Computed values

At the PBE level, ZrSnSe<sub>4</sub> (P2/m) shows an electronic DOS in a window of about ±0.2 eV centered on the Fermi energy of 0.233 states/eV per atom.
According to PBEsol, HfNiGeSi(010) surface (P2<sub>1</sub>/m) (7.3-Å-thick slab) has an electronic DOS in a window of about ±0.2 eV centered on the Fermi energy of 0.707 states/eV per atom.